First-principles data

DFT-r2SCAN predicts that YHf4Ga4As in Pmmn has a V/N of 20 Å3/atom.